## 3R-MoS2 in R3m, Na on Mo's site
r2SCAN+rVV10 results
remark: the spin is unsure
number of unpaired electrons in the 0 charge state: 1
number of unpaired electrons in the -2 charge state: 1
number of unpaired electrons in the -3 charge state: 0.0
μ_Na in the PAW sphere at defect charge state q = 0: 0.00 μ_B
μ_Na in the PAW sphere at defect charge state q = -2: 0.00 μ_B

## cubic ordered In0.75Al0.25As in P-43m, cubic, Ti in an interstitial position, an ordered alloy
r2SCAN+rVV10 results
remark: the spin is unsure; a lower state may be missing
number of unpaired electrons in the +4 charge state: 0.0
number of unpaired electrons in the +3 charge state: 1
number of unpaired electrons in the +2 charge state: 2
number of unpaired electrons in the +1 charge state: 3
μ_Ti in the PAW sphere at defect charge state q = +3: 0.86 μ_B
μ_Ti in the PAW sphere at defect charge state q = +2: 1.33 μ_B

## alpha-quartz SiO2 in P3221, Sc on Si's site
r2SCAN results
number of unpaired electrons in the +2 charge state: 1
number of unpaired electrons in the +1 charge state: 0.0
number of unpaired electrons in the 0 charge state: 1
number of unpaired electrons in the -1 charge state: 0.0

## monoclinic HfO2 in P21/c, interstitial Ti
r2SCAN results
remark: the spin is unsure; a lower state may be missing
number of unpaired electrons in the +4 charge state: 0.0
number of unpaired electrons in the +3 charge state: 1
number of unpaired electrons in the +1 charge state: 1
number of unpaired electrons in the -1 charge state: 1
number of unpaired electrons in the -2 charge state: 0.0
μ_Ti in the PAW sphere at defect charge state q = +3: 0.71 μ_B

## cubic aluminium antimonide, Mo-for-Al substitution
r2SCAN+rVV10 results
remark: the spin is unsure
number of unpaired electrons in the +1 charge state: 2
number of unpaired electrons in the 0 charge state: 3
number of unpaired electrons in the -2 charge state: 1
μ_Mo in the PAW sphere at defect charge state q = +1: 1.93 μ_B
μ_Mo in the PAW sphere at defect charge state q = 0: 2.45 μ_B
μ_Mo in the PAW sphere at defect charge state q = -2: 0.84 μ_B

## β-Ga2O3 in C2/m, N on O's site, on the 4i site with 3 Ga neighbours at a mean 1.87 Å
r2SCAN results
number of unpaired electrons in the +1 charge state: 0.0
number of unpaired electrons in the 0 charge state: 1
number of unpaired electrons in the -1 charge state: 0.0
μ_N in the PAW sphere at defect charge state q = 0: 0.60 μ_B

## rhombohedral ZnInGaO4 (IGZO) in R3m, rhombohedral, Nb-for-In substitution
r2SCAN results
remark: the spin is unsure
number of unpaired electrons in the +2 charge state: 0.0
number of unpaired electrons in the +1 charge state: 1

## monoclinic WO3 (tungstic oxide) in P21/c, monoclinic, Mo-for-W substitution
r2SCAN results
remark: the spin is unsure
number of unpaired electrons in the +2 charge state: 0.0
number of unpaired electrons in the 0 charge state: 0.0
number of unpaired electrons in the -1 charge state: 1

## baddeleyite (zirconium oxide), N-for-O substitution, on the 4e site with 3 Zr + 1 O neighbours at a mean 2.21 Å
r2SCAN results
remark: the spin is unsure
number of unpaired electrons in the +5 charge state: 0.0
number of unpaired electrons in the +4 charge state: 1
number of unpaired electrons in the +2 charge state: 1
number of unpaired electrons in the 0 charge state: 1
number of unpaired electrons in the -1 charge state: 0.0
μ_N in the PAW sphere at defect charge state q = +4: 0.38 μ_B

## cubic Cu2O (dicopper oxide) in Pn-3m, cubic, W-for-Cu substitution
r2SCAN results
remark: the spin is unsure
number of unpaired electrons in the +1 charge state: 2
number of unpaired electrons in the 0 charge state: 1
number of unpaired electrons in the -1 charge state: 0.0
μ_W in the PAW sphere at defect charge state q = +1: 1.18 μ_B
μ_W in the PAW sphere at defect charge state q = 0: 0.60 μ_B

## YAG (yttrium aluminum garnet) in Ia-3d, cubic, Zn-for-Y substitution
r2SCAN results
number of unpaired electrons in the 0 charge state: 1
number of unpaired electrons in the -1 charge state: 0.0

## 2H-molybdenum(IV) selenide, Zn in an interstitial position
r2SCAN+rVV10 results
remark: the spin is unsure; a lower state may be missing
number of unpaired electrons in the +2 charge state: 0.0
number of unpaired electrons in the +1 charge state: 1
number of unpaired electrons in the 0 charge state: 0.0
μ_Zn in the PAW sphere at defect charge state q = +1: 0.13 μ_B

## 4H-carborundum, Ru-for-Si substitution, on the 2b site with 4 C neighbours at a mean 1.89 Å
r2SCAN results
remark: the spin is unsure
number of unpaired electrons in the +2 charge state: 2
number of unpaired electrons in the +1 charge state: 1
number of unpaired electrons in the 0 charge state: 0.0
number of unpaired electrons in the -1 charge state: 1
μ_Ru in the PAW sphere at defect charge state q = +2: 1.17 μ_B
μ_Ru in the PAW sphere at defect charge state q = +1: 0.68 μ_B

## cubic MgO (magnesia) in Fm-3m, cubic, Cu-for-Mg substitution
r2SCAN results
remark: the spin is unsure
number of unpaired electrons in the +2 charge state: 1
number of unpaired electrons in the +1 charge state: 2
number of unpaired electrons in the 0 charge state: 1
number of unpaired electrons in the -1 charge state: 0.0
μ_Cu in the PAW sphere at defect charge state q = +2: 0.47 μ_B
μ_Cu in the PAW sphere at defect charge state q = +1: 0.92 μ_B

## monoclinic B4C (tetraboron carbide) in Cm, monoclinic, Si in an interstitial position
r2SCAN results
remark: the spin is unsure; a lower state may be missing; the guest may have taken a host atom's site
number of unpaired electrons in the 0 charge state: 0.0
number of unpaired electrons in the -2 charge state: 0.0

## cubic boron nitride, Na-for-B substitution
r2SCAN results
remark: the spin is unsure
number of unpaired electrons in the 0 charge state: 2
number of unpaired electrons in the -1 charge state: 1
number of unpaired electrons in the -2 charge state: 0.0

## tungstenite (tungsten disulphide) in P63/mmc, hexagonal, In-for-W substitution
r2SCAN+rVV10 results
remark: the spin is unsure
number of unpaired electrons in the 0 charge state: 1
number of unpaired electrons in the -2 charge state: 1
μ_In in the PAW sphere at defect charge state q = 0: 0.01 μ_B
μ_In in the PAW sphere at defect charge state q = -2: 0.01 μ_B

## alpha-arsenic(III) telluride in C2/m, monoclinic, W-for-As substitution, on the 4i site with 6 Te neighbours at a mean 2.87 Å
r2SCAN+rVV10 results
remark: the spin is unsure
number of unpaired electrons in the +3 charge state: 0.0
number of unpaired electrons in the +2 charge state: 1
number of unpaired electrons in the +1 charge state: 2

## cubic aluminium arsenide, Sn-for-Al substitution
r2SCAN results
number of unpaired electrons in the +1 charge state: 0.0
number of unpaired electrons in the 0 charge state: 1

## orthorhombic germanium monoselenide, Al-for-Ge substitution
r2SCAN+rVV10 results
number of unpaired electrons in the +1 charge state: 0.0
number of unpaired electrons in the 0 charge state: 1
number of unpaired electrons in the -1 charge state: 0.0
μ_Al in the PAW sphere at defect charge state q = 0: 0.17 μ_B

## wurtzite BeO in P63mc, interstitial Mo
r2SCAN results
remark: the spin is unsure; a lower state may be missing
number of unpaired electrons in the +3 charge state: 3
number of unpaired electrons in the +2 charge state: 2
number of unpaired electrons in the +1 charge state: 1
number of unpaired electrons in the 0 charge state: 0.0
number of unpaired electrons in the -4 charge state: 0.0
μ_Mo in the PAW sphere at defect charge state q = +3: 2.37 μ_B

## orthorhombic ordered Hf0.5Zr0.5O2 in Cmmm, orthorhombic, Si-for-Hf substitution
r2SCAN results
remark: the spin is unsure
number of unpaired electrons in the +3 charge state: 1
number of unpaired electrons in the +2 charge state: 0.0
number of unpaired electrons in the +1 charge state: 1
number of unpaired electrons in the 0 charge state: 0.0
number of unpaired electrons in the -1 charge state: 1
number of unpaired electrons in the -2 charge state: 2

## CuAu-I Ga0.5Al0.5As, Co-for-Al substitution, an ordered alloy
r2SCAN results
number of unpaired electrons in the +2 charge state: 0.0
number of unpaired electrons in the -1 charge state: 3
μ_Co in the PAW sphere at defect charge state q = -1: 2.21 μ_B

## rhombohedral BaTiO3 in R3m, interstitial B
r2SCAN results
remark: a lower state may be missing
number of unpaired electrons in the +3 charge state: 0.0
number of unpaired electrons in the +2 charge state: 1

## monoclinic As2Se3 (arsenic(III) selenide) in C2/m, monoclinic, Cu-for-As substitution, on the 4i site with 6 Se neighbours at a mean 2.68 Å
r2SCAN+rVV10 results
remark: the spin is unsure
number of unpaired electrons in the +2 charge state: 0.0
number of unpaired electrons in the -1 charge state: 1
number of unpaired electrons in the -2 charge state: 0.0
μ_Cu in the PAW sphere at defect charge state q = -1: 0.27 μ_B

## zinc-blende aluminium phosphide in F-43m, cubic, Ge-for-Al substitution
r2SCAN results
number of unpaired electrons in the +1 charge state: 0.0
number of unpaired electrons in the 0 charge state: 1

## cubic indium(III) phosphide in F-43m, cubic, Co-for-In substitution
r2SCAN+rVV10 results
number of unpaired electrons in the +2 charge state: 0.0
number of unpaired electrons in the 0 charge state: 2
number of unpaired electrons in the -1 charge state: 3
μ_Co in the PAW sphere at defect charge state q = 0: 2.01 μ_B
μ_Co in the PAW sphere at defect charge state q = -1: 2.23 μ_B

## GaAl7N8 in Cm, Ru on Ga's site, an ordered alloy
r2SCAN results
remark: the spin is unsure
number of unpaired electrons in the +3 charge state: 2
number of unpaired electrons in the +2 charge state: 1
number of unpaired electrons in the +1 charge state: 0.0
number of unpaired electrons in the 0 charge state: 1
number of unpaired electrons in the -2 charge state: 3
μ_Ru in the PAW sphere at defect charge state q = +3: 1.14 μ_B

## rhombohedral YOF in R-3m, interstitial Ru
r2SCAN results
remark: the spin is unsure; a lower state may be missing
number of unpaired electrons in the -2 charge state: 0.0
μ_Ru in the PAW sphere at defect charge state q = +5: 1.97 μ_B
μ_Ru in the PAW sphere at defect charge state q = +4: 1.48 μ_B
μ_Ru in the PAW sphere at defect charge state q = +3: 0.90 μ_B
μ_Ru in the PAW sphere at defect charge state q = +1: 0.83 μ_B
μ_Ru in the PAW sphere at defect charge state q = 0: 1.73 μ_B

## β-trisilicon tetranitride, P in an interstitial position
r2SCAN results
remark: the spin is unsure; a lower state may be missing
number of unpaired electrons in the +2 charge state: 1
number of unpaired electrons in the +1 charge state: 2
number of unpaired electrons in the 0 charge state: 1
number of unpaired electrons in the -1 charge state: 0.0
number of unpaired electrons in the -3 charge state: 0.0
μ_P in the PAW sphere at defect charge state q = +2: 0.37 μ_B

## 2H-tungsten(IV) selenide, Sb-for-W substitution
r2SCAN+rVV10 results
number of unpaired electrons in the 0 charge state: 1
number of unpaired electrons in the -1 charge state: 0.0
number of unpaired electrons in the -2 charge state: 1
μ_Sb in the PAW sphere at defect charge state q = 0: 0.01 μ_B
μ_Sb in the PAW sphere at defect charge state q = -2: 0.07 μ_B

## cubic indium sesquioxide, F in an interstitial position
r2SCAN results
remark: a lower state may be missing
number of unpaired electrons in the 0 charge state: 1
number of unpaired electrons in the -1 charge state: 0.0